formula	space group	functional	near-Fermi-level density of states (DOS, window half-width ≈ 0.2 eV) [states/eV per atom]	average Fermi velocity [10⁵ m/s]
VZrCN	R3m	rev-vdW-DF2	0.455	3.954